Simulation summary

crystal	space group	functional	rigidity modulus [GPa]	Young modulus [GPa]
Sr4CdTl3 intermetallic	I4/mmm	GGA-PBEsol	18	46
terbium rhodium germanide Tb3RhGe3	C2/m	r2SCAN meta-GGA	57	143
Gd2SiO5	C2/c	r2SCAN meta-GGA	57	141
PdAu intermetallic	I41/amd	r2SCAN meta-GGA	47	129
RbTlTe	Pnma	r2SCAN+U	5	13
Li6MgIn2 intermetallic	Pnnm	r2SCAN meta-GGA	16	41
nickel gallium germanide Ni4GaGe3	Pmc21	r2SCAN meta-GGA	70	181
scandium niobium nitride ScNbN2	P63/mmc	r2SCAN meta-GGA	203	491
HfSiS	P4/nmm	r2SCAN+rVV10	102	248
Li3V(PO4)2	C2/m	r2SCAN+U	44	115
lithium copper germanide Li2Cu3Ge	R-3m	r2SCAN meta-GGA	42	108
ZnN4H8Cl2	C2/m	r2SCAN+rVV10	17	44